Simulation summary

When LiBiHf₂O₆ (#121) is calculated with r²SCAN, the theoretical minimum direct band gap is 2.745 eV.